Within r²SCAN, AlZr4As [P4/mcc, tetragonal] is found to have a plasma frequency of 3.02 eV, a rms Fermi velocity of 3.57 ×10⁵ m/s, a resistivity times mean free path of 21.8 ×10⁻¹⁶ Ω m², a lowest plasma frequency of 2.66 eV, a highest plasma frequency of 3.64 eV and a resistivity times mean free path along best axis of 18.5 ×10⁻¹⁶ Ω m².